Computed values

[r2SCAN+rVV10] lanthanum and tantalum co-doped Hf0.5Zr0.5O2, monoclinic P21/c polymorph, 6.25% and 6.25% of cation sites respectively, +2% biaxial strain relative to the polar phase's (001) plane, lowest-energy orientation for this phase, one Hf14Zr14La2Ta2O64 SQS cell: density ρ = 7.947 g/cm³, effective polar phonon frequency = 321 cm⁻¹